Compound  Case  Theory  Minimum interatomic distance between H of the adsorbed molecule and Pt of the substrate surface [Å]  Adsorbate net charge from Bader analysis [e]
clean (111) facet of Pt  H2O adsorbed on a full inhibitor layer of (dimethylamino)trimethylsilane (bound by SiMe3(NMe2) → SiC5H14N* + ½ H2; 1.8 per nm²), cell footprint 1.67 nm²  r2SCAN+rVV10  2.64  -0.05